1. non-crystalline In-Ga oxide of metal composition In:Ga = 2:1, O atom (bonded to 4 In; 3.15 Å from the defect) at interstitial H (charge +1; as a hydroxyl; nearest metals Ga at 2.6 Å, In at 2.7 Å, In at 2.8 Å, In at 2.8 Å and Ga at 3.1 Å): r2SCAN (remark: such values missed their lab check; a learned potential made the glass) NQCC C_Q for ¹⁷O 2.61 MHz, EFG asymmetry parameter η 0.79